Calculated properties

Calculations on an O atom (bonded to 1 In and 2 Ga; 2.89 Å from the defect) at interstitial H (charge -1; as H on metal; nearest metals In at 1.9 Å, In at 2.0 Å, Ga at 3.2 Å, Ga at 3.3 Å and Ga at 3.4 Å) in InGaZnO₄ (amorphous) with LAK on r²SCAN geometries (remark: such values missed their lab check; a learned potential made the glass; usually not the lowest form at this charge; includes a lasting rearrangement of the glass) yield a C_Q (e²qQ/h) of ¹⁷O of 5.06 MHz.